compound & symmetry & method & n(Zr 4d) per atom summed over filled states & occupied Zr 4d band center relative to the Fermi level [eV] & n(Sb 5s) per atom summed over filled states & occupied Sb 5s band center relative to the Fermi level [eV] & n(Sb 5p) per atom summed over filled states & occupied Sb 5p band center relative to the Fermi level [eV] \\
\hline
Zr$_{5}$Sb$_{3}$O & P6$_{3}$/mcm, no. 193 & r2SCAN meta-GGA & 3.2 & -2.55 & 1.4 & -10.76 & 3.5 & -4.15 \\